Calculated properties

With r2SCAN+rVV10, we obtain for the reaction Si-F + NH3 → Si-NH2 + HF of one molecule with one Si-F bond in amorphous fluorinated silicon oxide (SiOF) with 7 at.% fluorine (simulation cell Si36F8O68) (at one 1.58 Å bond picked as typical, with the attacked Si bonded to F at 1.58, O at 1.60, O at 1.62 and O at 1.62 Å, and the leaving F to 1 Si) (remark: this method missed its lab check on reaction energies; the glass is a bond-switching model) a ΔG_rxn (25 °C, gas-phase byproduct, each gas at 1 bar) of 0.77 eV, a ΔG_rxn (400 °C, gas-phase byproduct, each gas at 1 bar) of 0.74 eV and a ΔG_rxn (900 °C, gas-phase byproduct, each gas at 1 bar) of 0.67 eV.
With r2SCAN+rVV10, we obtain for the reaction Al-N + H2 → Al-H + H-N of one molecule with one Al-N bond in vitreous AlN (at one 2.06 Å bond picked as typical, with the attacked Al bonded to 4 N, and the leaving N to 5 Al at angles of 90°, 96°, 110° and 154° to the bond) (remark: this method missed its lab check on reaction energies; a learned potential made the glass; other bonds change too; the search is unsure in glasses with a metal; the molecule falls apart with no barrier; includes a lasting rearrangement of the glass) a G(products) − G(reactants) at 25 °C with each gas at 1 bar of 2.05 eV, a G(products) − G(reactants) at 400 °C with each gas at 1 bar of 2.58 eV and a G(products) − G(reactants) at 900 °C with each gas at 1 bar of 3.31 eV.
With r2SCAN+rVV10, we obtain for the reaction Al-O + NH3 → Al-NH2 + H-O of one molecule with one Al-O bond in amorphous Zr2Al2O7 (at one 1.96 Å bond picked as typical, with the attacked Al bonded to 5 O, and the leaving O to 1 Al and 2 Zr at angles of 102° and 139° to the bond) (remark: this method missed its lab check on reaction energies; a learned potential made the glass; other bonds change too; the search is unsure in glasses with a metal; the attacked bond doesn't fully break) a G(products) − G(reactants) at 25 °C with each gas at 1 bar of 2.20 eV, a G(products) − G(reactants) at 400 °C with each gas at 1 bar of 2.87 eV and a G(products) − G(reactants) at 900 °C with each gas at 1 bar of 3.73 eV.
With r2SCAN+rVV10, we obtain for the reaction Si-O + H2 → Si-H + H-O of one molecule with one Si-O bond in CH2-bridged OSG (SiCOH) with CH2 at 25% of the bridging sites (modeled as Si32C16O48H32) (at one 1.63 Å bond picked for a low transition state, with the attacked Si bonded to 3 O and 1 C, and the leaving O to 2 Si at an angle of 138° to the bond) (remark: this method missed its lab check on reaction energies; the glass is a bond-switching model) a G(products) − G(reactants) at 25 °C with each gas at 1 bar of 1.63 eV, a G(products) − G(reactants) at 400 °C with each gas at 1 bar of 2.09 eV and a G(products) − G(reactants) at 900 °C with each gas at 1 bar of 2.71 eV.
Calculations on the reaction Si-O + CH3OH → Si-OCH3 + H-O of one molecule with one Si-O bond in vitreous SiO2 (at one 1.62 Å bond picked as typical, with the attacked Si bonded to 4 O, and the leaving O to 2 Si at an angle of 142° to the bond) with r2SCAN+rVV10 (remark: this method missed its lab check on reaction energies; a learned potential made the glass) yield a G(products) − G(reactants) at 25 °C with each gas at 1 bar of 1.12 eV, a G(products) − G(reactants) at 400 °C with each gas at 1 bar of 1.79 eV and a G(products) − G(reactants) at 900 °C with each gas at 1 bar of 2.64 eV.
Calculations on the reaction Si-N + CH3OH → Si-OCH3 + H-N of one molecule with one Si-N bond in amorphous hydrogenated silicon carbonitride (a-SiCN:H) containing 39 at.% hydrogen (Si36N22C28H54 model) (at one 1.72 Å bond picked as typical, with the attacked Si bonded to 2 N and 2 C, and the leaving N to 3 Si at angles of 113° and 121° to the bond) with r2SCAN+rVV10 (remark: this method missed its lab check on reaction energies; the glass is a bond-switching model; the attacked bond doesn't fully break) yield a G(products) − G(reactants) at 25 °C with each gas at 1 bar of 1.85 eV, a G(products) − G(reactants) at 400 °C with each gas at 1 bar of 2.57 eV and a G(products) − G(reactants) at 900 °C with each gas at 1 bar of 3.47 eV.
Calculations on the reaction Si-O + H2O → Si-OH + H-O of one molecule with one Si-O bond in OSG network (SiCOH) of composition Si22C22O33H66 with as many CH3 groups as silicon atoms (at one 1.62 Å bond picked for a low transition state, with the attacked Si bonded to 3 O and 1 C, and the leaving O to 2 Si at an angle of 152° to the bond) with r2SCAN+rVV10 (remark: this method missed its lab check on reaction energies; the glass is a bond-switching model) yield a G(products) − G(reactants) at 25 °C with each gas at 1 bar of 0.52 eV, a G(products) − G(reactants) at 400 °C with each gas at 1 bar of 1.14 eV and a G(products) − G(reactants) at 900 °C with each gas at 1 bar of 1.94 eV.
Calculations on the reaction Si-O + H2O → Si-OH + H-O of one molecule with one Si-O bond in amorphous SiOCN network in which 11% of the atoms are hydrogen (simulation cell Si40O40N18C10H14) (at one 1.66 Å bond picked as typical, with the attacked Si bonded to 2 O, 1 N and 1 C, and the leaving O to 2 Si at an angle of 120° to the bond) with r2SCAN+rVV10 (remark: this method missed its lab check on reaction energies; the glass is a bond-switching model; the attacked bond doesn't fully break) yield a G(products) − G(reactants) at 25 °C with each gas at 1 bar of 1.54 eV, a G(products) − G(reactants) at 400 °C with each gas at 1 bar of 2.16 eV and a G(products) − G(reactants) at 900 °C with each gas at 1 bar of 2.95 eV.